Formula; Symmetry; Method; Theoretical energy gap [eV]
GeSnTe2Zr2; P-4m2; r2SCAN; 0.0